First-principles data

Pr-Rh-Tl-Pb compound PrRhTl4Pb (P4/mmm); PBEsol, quasi-harmonic to first order; PBEsol coefficient of linear thermal expansion (CLTE) at 300 K, averaged over the three axes: 17.0 ppm/K; DFT-PBEsol average linear TEC in the range 300–1000 K: 17.3 ppm/K; average Grüneisen parameter at 300 K (PBEsol): 2.05; PBEsol thermal pressure coefficient at 300 K: 3.36 MPa/K
Nd3ThN4 (neodymium thorium nitride) (Pm-3m); PBEsol, quasi-harmonic to first order; PBEsol coefficient of linear thermal expansion (CLTE) at 300 K, averaged over the three axes: 8.5 ppm/K; DFT-PBEsol average linear TEC in the range 300–1000 K: 9.2 ppm/K; average Grüneisen parameter at 300 K (PBEsol): 1.87; PBEsol thermal pressure coefficient at 300 K: 4.11 MPa/K
Pa-Ni compound PaNi2 (Fd-3m); PBEsol, quasi-harmonic to first order; PBEsol coefficient of linear thermal expansion (CLTE) at 300 K, averaged over the three axes: 12.9 ppm/K; DFT-PBEsol average linear TEC in the range 300–1000 K: 13.6 ppm/K; average Grüneisen parameter at 300 K (PBEsol): 2.40; PBEsol thermal pressure coefficient at 300 K: 6.85 MPa/K
Ge2P (F-43m); PBEsol, quasi-harmonic to first order; PBEsol coefficient of linear thermal expansion (CLTE) at 300 K, averaged over the three axes: 6.2 ppm/K; DFT-PBEsol average linear TEC in the range 300–1000 K: 6.8 ppm/K; average Grüneisen parameter at 300 K (PBEsol): 0.57; PBEsol thermal pressure coefficient at 300 K: 0.99 MPa/K
ErMg2 (P63/mmc); PBEsol, quasi-harmonic to first order; PBEsol coefficient of linear thermal expansion (CLTE) at 300 K, averaged over the three axes: 16.5 ppm/K; DFT-PBEsol average linear TEC in the range 300–1000 K: 17.3 ppm/K; average Grüneisen parameter at 300 K (PBEsol): 1.36; PBEsol thermal pressure coefficient at 300 K: 2.21 MPa/K
KTh2Se6 (potassium thorium selenide) (Immm); PBEsol, quasi-harmonic to first order; PBEsol coefficient of linear thermal expansion (CLTE) at 300 K, averaged over the three axes: 16.8 ppm/K; DFT-PBEsol average linear TEC in the range 300–1000 K: 17.2 ppm/K; average Grüneisen parameter at 300 K (PBEsol): 1.22
B2 ZnAu; PBEsol, quasi-harmonic to first order; PBEsol coefficient of linear thermal expansion (CLTE) at 300 K, averaged over the three axes: 23.4 ppm/K; average Grüneisen parameter at 300 K (PBEsol): 3.70; PBEsol thermal pressure coefficient at 300 K: 9.81 MPa/K [observed: linear thermal expansion coefficient = 19.9 10⁻⁶/K (298 K)]
Cu3Nd4Sb4As4 (P-42m); PBEsol, quasi-harmonic to first order; PBEsol coefficient of linear thermal expansion (CLTE) at 300 K, averaged over the three axes: 12.9 ppm/K; DFT-PBEsol average linear TEC in the range 300–1000 K: 13.2 ppm/K; average Grüneisen parameter at 300 K (PBEsol): 1.69; PBEsol thermal pressure coefficient at 300 K: 3.04 MPa/K